First-principles data

At the mBEEF level, GdMnTiSn$_{2}$ in #119 (remark: not the ground state; doubtful) shows a density of states within about 0.2 eV of the Fermi energy of 0.588 states/eV per atom, a spin polarisation near the Fermi level of -14.36 % and a maximum spin magnetic moment on a single atom of 6.855 μ_B.
At the LDA level, HfRuI$_{6}$ in #162 shows a minimum optical phonon frequency ω$_{min}$ at the Γ point (imaginary modes negative) of -50.78 cm⁻¹.